We ran PET-OMat-S (machine-learned potential) on Ca2Mn4N2AsP (Amm2) (remark: not the ground state) and found that its S-wave velocity of the polycrystalline material is 3.604 km s⁻¹ and its Debye temperature (elastic) is 502.9 K.

We ran PBEsol on Au2SiS3 (Cmc21) and found that its S-wave velocity of the polycrystalline material is 1.188 km s⁻¹ and its Debye temperature (elastic) is 138.0 K.

When CuAgHgSnSe4 (I-4) is calculated with PET-MAD-S 1.6 (machine-learned potential), the S-wave velocity of the polycrystalline material is 1.597 km s⁻¹ and the Debye temperature (elastic) is 179.7 K.

When HgZn3Te2S2 (Cm) is calculated with Stillinger-Weber (force field), the S-wave velocity of the polycrystalline material is 2.123 km s⁻¹ and the Debye temperature (elastic) is 241.9 K.

When PbAg2SiS3Se (P1) is calculated with HISS, the S-wave velocity of the polycrystalline material is 1.510 km s⁻¹ and the Debye temperature (elastic) is 176.2 K.

We ran PET-OMAD-S (machine-learned potential) on ZrAl2B6 (R-3m) and found that its S-wave velocity of the polycrystalline material is 5.776 km s⁻¹ and its Debye temperature (elastic) is 907.0 K.

When Ca2Mn3AgGe4 (C222) is calculated with SevenNet-l3i5 (machine-learned potential), the S-wave velocity of the polycrystalline material is 2.232 km s⁻¹ and the Debye temperature (elastic) is 279.5 K.

We ran PET-OMAD-S (machine-learned potential) on Li2ZnCdIn2Se6 (P1) and found that its S-wave velocity of the polycrystalline material is 1.762 km s⁻¹ and its Debye temperature (elastic) is 199.7 K.

When Al6PAs3Sb2 (P3m1) is calculated with PBEsol, the S-wave velocity of the polycrystalline material is 3.043 km s⁻¹ and the Debye temperature (elastic) is 347.9 K.

When SrMg3Ge2 (Pn-3m) is calculated with PBEsol, the S-wave velocity of the polycrystalline material is 2.233 km s⁻¹ and the Debye temperature (elastic) is 251.7 K.

We ran MACE-MPA-0 (machine-learned potential) on Fe4Al3Ge (Im-3m) and found that its S-wave velocity of the polycrystalline material is 3.822 km s⁻¹ and its Debye temperature (elastic) is 558.1 K.

When Zn5CdS4Te2 (Cm) is calculated with Stillinger-Weber (force field), the S-wave velocity of the polycrystalline material is 2.613 km s⁻¹ and the Debye temperature (elastic) is 304.2 K.

When Cu2InGaSe3S (P1) is calculated with HISS, the S-wave velocity of the polycrystalline material is 2.361 km s⁻¹ and the Debye temperature (elastic) is 279.1 K.

When CuAgZnSiSTe3 (P1) is calculated with PBEsol, the S-wave velocity of the polycrystalline material is 1.978 km s⁻¹ and the Debye temperature (elastic) is 225.9 K.

We ran PBEsol on VWRhAu (Pmmm) and found that its S-wave velocity of the polycrystalline material is 2.911 km s⁻¹ and its Debye temperature (elastic) is 396.6 K.

We ran PET-MAD-S 1.6 (machine-learned potential) on Y3ScHf4Ag4 (Cm) and found that its S-wave velocity of the polycrystalline material is 1.785 km s⁻¹ and its Debye temperature (elastic) is 210.5 K.